Calculated properties

r²SCAN gives a vanadium-for-titanium substitution in tetragonal BTO (remark: the perfect host is probably unstable at 0 K) a V local moment for q = -2 (PAW sphere) of 2.14 μ_B.
r²SCAN predicts that a vanadium-for-niobium substitution in ζ-niobium(V) oxide has a V local moment for q = -3 (PAW sphere) of 1.98 μ_B.